DFT results

Crystal; Space group; System; Functional; Lattice constant a [Å]; Unit-cell parameter b [Å]; Length of lattice vector c [Å]; Density [g/cm³]; Average distance from each atom to its closest neighbor [Å]; d_min(Hf–first shell) [Å]
HfPtS2Se2; Pm; -3% uniaxial strain along [010]; PBE+D3(BJ); 5.852; 3.540; 5.991; 7.970; 2.468; 2.474